Formula, Space group, System, Functional, Remark, Result
self-trapped holes (a peroxide at charge +2) in amorphous Ga-Zn oxide (Ga:Zn = 1:2), -, average for sites at the top of the valence band, DFT-r2SCAN, "a learned potential made the glass; not checked against measurements, and a related check on crystals missed", (2+/0) level's depth below the conduction band minimum 1.90 eV; (2+/0) level relative to the valence band maximum -0.39 eV
reaction Ni(CH2CHCH2)(Cp)* + H* → Ni(Cp)* + CH3CHCH2* on Al-terminated Ni2Al3(10-11), -, -, rev-vdW-DF2, this method puts whole depositions too far uphill, "reaction energy relative to isolated adsorbed species, without coadsorbate interactions -3.42 eV"
wurtzite Al₀.₈₆B₀.₁₄N(0001) capacitor with short-circuited Cu(111) electrodes, -, "sharp-interface monodomain model, 8 cation planes, ordered supercell with zigzag minority-cation chains, Cu (fcc, Fm-3m) strained to the film's in-plane cell", PBEsol on r2SCAN+rVV10 geometries, the same calculation in r2SCAN+rVV10 missed its lab check; the electrode is strained by up to 6.1%; includes any change in the interface's bonding, ΔΦ_B for electrons (P away from electrode − P toward electrode) 0.57 eV
gas-phase dissociation Hf(NMe2)3(OAc)⁻ → Hf(NMe2)3 + OAc⁻, -, -, ωB97M-V//ωB97X-D3(BJ), not checked against measurements; the ion is at best metastable, dissociation energy (T = 0 K) 2.57 eV
aqueous species Ru(HO₂)₃(H₂O)₃⁺, -, "octahedral, singlet, ligand bound by 3 O, protonated at O ×3; ligand, in any protonation state: peroxide", B3LYP-D4/C-PCM with 12 explicit outer waters, -, "mean length of the bonds between Ru and ligand O 1.871 Å; mean ruthenium–oxygen distance for inner-sphere water ligands 2.147 Å; number of hydrogen bonds donated to outer-sphere water molecules 8; hydrogen-bond number N_HB (donor: outer waters, acceptor: solute) 3"
"CC(O)CC(CF₂)O* → CCCC(CF₂)O* + O*, Al/Cu-terminated η2-CuAl(001), axes b < c < a", -, -, rev-vdW-DF2, this method missed its lab check; the surface itself rearranges, "intrinsic activation energy of the surface step, from the adsorbed reactant 1.09 eV"
CuAu-I ordered InGaAs₂, P4̄m2, "vacancy–sulfur defect pair (V(As)–S(As)), In and Ga in alternate (001) planes (the real alloy is mostly random), charge 0, C1 symmetry, atom: the defect's S, with 2 Ga and 1 In as neighbours", DFT-r2SCAN, -, Einstein wavenumber ν̃_E in the stiffest direction with the remaining atoms held fixed 256 cm⁻¹; Einstein wavenumber along the intermediate principal axis (all other atoms fixed) 239 cm⁻¹; lowest vibrational wavenumber from the single-atom partial Hessian (all other atoms frozen) 179 cm⁻¹
amorphous indium gallium oxide with an atomic In:Ga ratio of 1:2, -, "O atom (neighbours Ga at 1.87 Å (which has 5 O), In at 2.15 Å (6 O), Ga at 2.17 Å (5 O), In at 2.23 Å (5 O); 2.48 Å from the defect) at interstitial H (charge -1; as H on metal; nearest metals In at 1.8 Å, In at 2.0 Å, Ga at 2.7 Å, Ga at 2.9 Å and Ga at 3.0 Å)", DFT-r2SCAN, such values missed their lab check; a learned potential made the glass; usually not the lowest form at this charge, ¹⁷O quadrupole coupling constant (C_Q) -2.47 MHz; electric-field-gradient (EFG) asymmetry η 0.40
gaseous AcOH, -, name: acetic acid, binary-encounter-Bethe (BEB) theory on G0W0 levels//ωB97X-D3(BJ), not checked against measurements, incident electron energy at maximum ionization cross section 89 eV
reaction ZrI4* + Al* → ZrI3* + AlI* on Al-terminated D023-ZrAl3(110), -, -, harmonic transition-state theory on rev-vdW-DF2, "this method missed its lab check on barriers; the saddle is only one stage's, and another may be higher; DFT didn't follow the whole path", "lg(k_f/s⁻¹) at 200 °C, site-normalised, unit coverages 5.9; lg(k_f/s⁻¹) at 300 °C, site-normalised, unit coverages 7.1; lg(k_f/s⁻¹) at 400 °C, site-normalised, unit coverages 8.0; log₁₀(k_−1/s⁻¹), reverse step, per site with θ = 1 for each reacting adsorbate, T = 300 °C 11.0"
reaction Ni(iPr-dad)2(g) + Al(CH3CH(CH2)CH3)3(g) → NiAl(s) + 2 iPr-dad(g) + 3 CH3C(CH2)CH3(g) + 3/2 H2(g), -, "iPr-dad: 1,4-diisopropyl-1,4-diazabutadiene", rev-vdW-DF2, "this method missed its lab check, putting depositions too far uphill", "ΔE_elec of reaction 1.59 eV; ΔG_rxn (200 °C, each gas at 1 bar) -2.43 eV; ΔG_rxn (300 °C, each gas at 1 bar) -3.16 eV; ΔG_rxn (400 °C, each gas at 1 bar) -3.89 eV"
4H-SiC, -, "potassium incorporated on the carbon sublattice (K(C)), 4H polytype, hexagonal carbon site, q = +1, 2 unpaired spins, without phonon-carrier scattering, defect density 1e20 cm⁻³, orientation-averaged", HSE06 (partly with r2SCAN force constants) + T-matrix and Boltzmann transport, "the same calculation in r2SCAN missed its lab check on dopants that give free carriers; leaves out scattering by the defect's spin or reorientation; from a small supercell, whose images affect the defect strongly", "κ_L (300 K, defect mass perturbation only) 328 W/m-K"
(1̄11) surface of β-ZrF₄, -, "ligand transfer F* + Al(CH3)3 → CH3* + AlF(CH3)2, which hands CH3 to a top Zr atom (originally bonded to 6 F), simulation cell with a 1.80 nm² cross-section parallel to the surface", rev-vdW-DF2//r2SCAN+rVV10, r2SCAN+rVV10 missed its lab check on barriers; a higher saddle may lie on the way; a lower path may exist, "reaction barrier with respect to the adsorbed reactant 0.32 eV; relative energy of the transition state, with the separated reactants as zero -0.31 eV; barrier for the reverse step, starting from the adsorbed products 0.56 eV"
a free-standing (112) film of 8 cation layers cut from tetragonal (P42/nmc) ZrO2, -, "indexed on a 3.6 × 3.6 × 5.2 Å cell, bare", HSE06 on r2SCAN+rVV10 geometries, not checked against measurements; it may have no barrier to the lower form; only metastable; the k-mesh can miss a band edge, "electron affinity E_vac − E_C (bulk E_C, avg. of both faces) 2.08 eV"
tetragonal O4 Sn1 Zn2, P4₁22, iridium incorporated on the tin sublattice (Ir(Sn)), DFT-r2SCAN, -, "nearest-neighbour Ir–O distance, charge state +2 1.92 Å; Ir off-site displacement, q = +2 0.02 Å; nearest-neighbour Ir–O distance, charge state +1 1.96 Å; Ir off-site displacement, q = +1 0.04 Å; nearest-neighbour Ir–O distance, charge state 0 2.01 Å; Ir off-site displacement, q = 0 0.06 Å"
baddeleyite-type HfO₂, -, "vacancy–sulfur defect pair (V(Hf)–S(O)), charge -1, spin 1/2, on the O site with 3 Hf at a mean 2.08 Å, about C1 symmetry, nucleus: Hf with 6 O at 1.96 to 2.24 Å and 1 S at 2.77 Å, 2.77 Å from the atom with the most spin", r2SCAN on HSE06 geometries, this charge is never the stable one, net unpaired spin inside the atomic Voronoi polyhedron 0.000 electrons
Ga₂O₃ with an amorphous structure, -, "O atom (bonded to 3 Ga; 2.67 Å from the defect) at interstitial H (charge -1; as H on metal; nearest metals Ga at 1.6 Å, Ga at 1.8 Å, Ga at 2.8 Å, Ga at 2.9 Å and Ga at 3.0 Å)", HSE06 on r2SCAN geometries, such values missed their lab check; a learned potential made the glass; usually not the lowest form at this charge, ¹⁷O quadrupole coupling constant (C_Q) 3.63 MHz
amorphous indium gallium oxide with an atomic In:Ga ratio of 1:5, -, "Ga atom (bonded to 5 O; 2.55 Å from the defect) at an O vacancy (charge +2; the missing O was bonded to 1 In and 2 Ga; nearest metals In at 2.3 Å, Ga at 2.5 Å, Ga at 2.9 Å, Ga at 3.1 Å and Ga at 3.3 Å)", DFT-r2SCAN, "not checked against measurements; a learned potential made the glass; includes a lasting rearrangement of the glass; without the cell's charged background, about 0.2 eV higher per unit of positive charge; with the core hole its sign may differ", "initial-state Ga 1s core-level binding energy shift relative to the Ga average in the defect-free film 0.46 eV; Ga 1s binding energy shift in the initial-state approximation, relative to the same atom without the defect -0.31 eV"
short-circuited TiN(111)/Hf₀.₅Zr₀.₅O₂(001)/TiN(111) capacitor with a polar Pca2_1 film and Ti-terminated electrodes, -, "8 cation planes thick, ordered alloy, rock-salt TiN strained to fit the film, abrupt single-domain model, polarization counted from cubic fluorite, with Pt in place of the metal of the electrode's first plane at its top interface, polarized away from the top interface, at the interface that the polarization points toward", r2SCAN+rVV10, not checked against measurements; an electrode reconstructed; the film became distorted at an interface; the film reconstructed here, interfacial separation (outermost film cations to first electrode plane) 2.67 Å; interface-plane rumpling on the electrode side 0.17 Å; Bader charge per unit area of the electrode half nearer the interface 7.00 e/nm²; average net Bader charge of the outermost O in the film -1.42 e; max. height of film O above the film's terminating cation layer 1.59 Å
"Sb-substituted AlN in the zinc blende structure, with a Sb cation site fraction of 4.17%", -, "fully relaxed, single Al₄₆Sb₂N₄₈ SQS", DFT (LDA), not checked against measurements, energy referenced to the wurtzite polymorph 48.7 meV per formula unit
Sn segregated to the coincidence interface between Ru(0001) and O-terminated alpha-quartz SiO₂(0001), -, "substitutional at the most loosely packed Ru site, 0.82 nm² per solute, 13:4 supercell matching, rotation 13.9°, in-plane strain in SiO₂ of -0.9% and -0.9%", DFT-r2SCAN, "not checked against measurements; an idealized interface, with no sites tried inside the SiO2", energy change on moving the solute from a substitutional site in bulk Ru to the segregation site -1.38 eV
the reaction Ru(cyclo[CCHCHCHCH])(Cp)* → Ru(Cp)* + cyclo[CCHCHCHCH]* on Ru(10-11), -, -, harmonic transition-state theory on RPBE//rev-vdW-DF2, "an adsorbate's ring lies on the surface, and has nearly left its metal", "200 °C forward rate constant, log10(k/s⁻¹) 6.2; 300 °C forward rate constant, log10(k/s⁻¹) 7.4; 400 °C forward rate constant, log10(k/s⁻¹) 8.2"
diamond cubic Si, -, "tin–selenium defect pair (Sn(Si)–Se(Si)), charge +1, spin 1/2, about C3v symmetry, nucleus: Sn with 3 Si at 2.52 Å and 1 Se at 2.71 Å, part of the defect, 4.15 Å from the atom with the most spin", DFT-HSE06, probably depends on the cell's size, net unpaired spin inside the atomic Voronoi polyhedron 0.059 electrons; site-projected net spin of s character (PAW sphere) 0.001 electrons; p-orbital spin population in the atom's PAW sphere 0.029 electrons
gaseous Dy(C9H19O4Si2)3(py) (C9H19O4Si2 has SMILES C[Si](C)(C)OC(=O)C=C([O-])O[Si](C)(C)C), -, "from the crystal, s.g. C2/c, 4 f.u./primitive cell", rev-vdW-DF2, -, μ 5.71 D; mean bond length ⟨d(Dy–O)⟩ 2.284 Å; mean bond length ⟨d(Dy–N)⟩ 2.549 Å